We ran PET-OMat-S (machine-learned potential) on CaSn2Bi2 (R-3m) and found that its bulk modulus is 33 GPa.

We ran r2SCAN50 on ordered Al0.25In0.75S (Pm) and found that its calculated energy gap is 4.24 eV.